Simulation summary

AuGe2 [Fm-3m] by PET-MAD-S 1.6 (machine-learned potential) → shear modulus (Hill average) 15.63 GPa, Young's modulus (Hill average) 44.50 GPa, elastic constant C11 129.5 GPa, elastic constant C12 81.83 GPa, elastic constant C44 11.71 GPa, Poisson's ratio (Hill average) 0.424
VTaC2 [P-6] by DFT-PBE → formation energy -0.03 eV per atom
intermetallic NiCuSn$_8$ [C222, #21] by SevenNet-l3i5 (machine-learned potential) → volume 24.0 Å³ per atom
intermetallic CoNiCu [C2, #5], (010)-plane biaxial strain: -4.5% by DFT-PBE → density of states within about 0.2 eV of the Fermi level 1.085 states/eV per atom, spin polarisation near the Fermi level -71.80 %, largest spin moment on one atom 1.667 μB
intermetallic Li$_2$AgSn [F$\bar{4}$3m, #216] by DFT (LDA) → density of states within about 0.2 eV of the Fermi level 0.251 states/eV per atom, mean Fermi velocity 10.46 10⁵ m/s
HfMoSi2 [Pmm2] by DFT-PBE (remark: doubtful: it includes the strain energy of another functional's geometry) → formation energy -0.33 eV per atom
NbZr2TiO8 [C2/m] by MACE-MPA-0 (machine-learned potential) → volume 12.4 Å³ per atom
Mg6SnZnSe8 [C2/m], -3% biaxial strain in the (001) plane by MACE-MPA-0 (machine-learned potential) → volume 20.8 Å³ per atom
cerium ruthenium aluminum oxide Ce$_2$RuAlO$_6$ [I4/m, #87] by DFT-PBE (remark: doubtful) → density of states within about 0.2 eV of the Fermi level 0.879 states/eV per atom, spin polarisation near the Fermi level 99.41 %
scandium gallium oxide ScGaO$_3$ [C2/m, #12] by SevenNet-l3i5 (machine-learned potential) → lowest optical phonon at the zone centre (negative if imaginary) -36.10 cm⁻¹
ordered Si$_{0.5}$Ge$_{0.5}$ [P$\bar{3}$m1, #164] by DFT-HSE06 → theoretical smallest direct gap 0.680 eV
LiHgP [F-43m], +3% biaxial strain in the (111) plane, other dimensions held by PET-MAD-S 1.6+D3(BJ) (machine-learned potential) (remark: without LO-TO splitting) → highest zone-center phonon frequency 250 cm⁻¹